Computed values

We ran hybrid DFT (HSE06) on Ca2CdZn2Te5 [#119] and found that its volume per atom is 35.9 Å³ per atom.

When Mn2W [#12] is calculated with SevenNet-l3i5 (machine-learned potential), the volume per atom is 12.6 Å³ per atom.

We ran DFT (PBEsol) on LiGaSeS [I212121] and found that its hole effective mass mh* harmonically averaged over directions is 0.511 mₑ, its modulus of rigidity (Hill average) is 19.53 GPa, its Hill-averaged Young's modulus is 50.80 GPa, its maximum phonon frequency at Γ (simulation cell) is 371.9 cm^-1, its formation energy referenced to the I-42d phases of LiGaS2 and LiGaSe2 is 3.858 meV atom⁻¹ and its Poisson's ratio (Hill) is 0.300.

We ran hybrid DFT (HSE06) on ordered Mg0.6Zn0.4Te [#119] (remark: without LO-TO splitting) and found that its highest phonon wavenumber at q = 0 (without LO–TO splitting) is 298 cm^-1.

When B2NP [#122] is calculated with GFN1-xTB (tight binding), the bulk modulus is 243 GPa.

When Pd2Cl5F3 [#8] is calculated with DFT (PBEsol) (remark: without LO-TO splitting), the highest phonon wavenumber at q = 0 (without LO–TO splitting) is 607 cm^-1.

We ran DFT (r2SCAN) on Rh2CuAl5 [#6] and found that its density ρ is 6.001 g/cm3, its average distance from each atom to its closest neighbor is 2.551 Å, its a-axis length is 4.427 Å, its cell parameter along the b axis is 2.902 Å, its c-axis length is 8.917 Å and its angle β between the conventional lattice vectors a and c is 102.5 °.

When LuPO4 [#125] is calculated with DFT (r2SCAN), the calculated energy gap is 5.05 eV. In experiments on LuPO4 (I41/amd), the band gap is 8.27 eV (approximate).

When ordered Cs0.5Rb0.5K0.25Na0.75S [#42] is calculated with MACE-MPA-0+D3(BJ) (machine-learned potential), the modulus of rigidity (Hill average) is 5.14 GPa, the Hill-averaged Young's modulus is 14.27 GPa, the maximum phonon frequency at Γ (simulation cell) is 218.9 cm^-1, the formation energy referenced to the P4mm phases of CsRbNa2S2 and CsRbK2S2 is 10.34 meV atom⁻¹, the Poisson's ratio (Hill) is 0.387 and the polycrystalline longitudinal sound velocity is 2.985 km/s.

When La3Tl2Zn [#164] is calculated with DFT (PBEsol), the formation enthalpy is -0.38 eV per atom.

When defect chalcopyrite HgAl2Te4 is calculated with DFT (LDA), the hole effective mass mh* harmonically averaged over directions is 0.230 mₑ.

When PtCu2Al [#216] is calculated with DFT (LDA), the lowest ω_opt(Γ) (< 0 if imaginary) is 133.1 cm^-1.

We ran DFT (PBEsol) on Mg4IrPdIn2 [P-6m2] and found that its volume per atom is 19.3 Å³ per atom.

We ran vdW-DF-cx on LuSbO4 [#65] and found that its calculated minimum vertical band gap is 1.137 eV.

When In3GaAl2Sb6 [#156] is calculated with PET-MAD-S 1.6+D3(BJ) (machine-learned potential), the bulk modulus is 48 GPa.

We ran DFT (r2SCAN) on Sr2PtH4 [#139] and found that its lowest ω_opt(Γ) (< 0 if imaginary) is 83.53 cm^-1, its mean clamped-ion dielectric constant is 7.758 and its mean long-wavelength refractive index is 2.785.

When Cd3STe2 [#44] is calculated with AM05, the volume per atom is 31.3 Å³ per atom.

When ScZrV2As2 [#107] is calculated with r2SCAN+SOC, the volume per atom is 16.5 Å³ per atom.

We ran DD-RSH-CAM on ordered Ga0.25Al0.75As0.75Sb0.25 [#8] (-0.5% biaxial strain in the (100) plane) and found that its calculated minimum vertical band gap is 1.756 eV.

We ran DFT (PBEsol) on SrCa2Ga4 [Immm] (+3.6% biaxial strain in the (001) plane, other dimensions held) and found that its lowest ω_opt(Γ) (< 0 if imaginary) is 61.23 cm^-1.

We ran DFT (PBEsol) on Li2AgPSe4 [#121] and found that its bulk modulus is 36 GPa.

We ran DFT (PBEsol) on Rh3Cu [#123] and found that its bulk modulus is 253 GPa.

When Cs2VMnF6 [#225] (on the lattice of Rb2VMnF6) is calculated with DFT (PBEsol), the calculated energy gap is 1.17 eV.

We ran PET-OMat-S (machine-learned potential) on V5Ni [#65] (at 6 GPa) and found that its lowest ω_opt(Γ) (< 0 if imaginary) is 149.5 cm^-1.